Simulation summary

## bare Co(0001), surface Co atom (bonded to 9 Co, and to Cl of the adsorbate; 0.1 Å above the adsorbate-free surface's top heavy atom; one of 6 alike) beside the adsorbed product of the step SiH2Cl* → SiH2* + Cl* (earlier: SiH2Cl2 dissociates at its bond to Cl), coverage 1.19 per nm²
PBEsol ΔSCF on r2SCAN+rVV10 geometries results
remark: its lab check passed, but had no case like this; the product may have lower forms; about the mean of a spin-split line
Co 2p3/2 BE shift from the substrate signal: -0.18 eV